Q: What does DFT (PBEsol) give for AgCoCu2 in Pmm2, No. 25 (-1.6% uniaxial strain parallel to [001]) (remark: doubtful)?
A: The mean transverse strain is 0.538 %.

Task: estimate the r2SCAN+D3(BJ) result for Te2W in Pmn2_1, No. 31 (biaxial ε∥ = -2.4%, (001) plane).
Answer: volume 25 Å³ per atom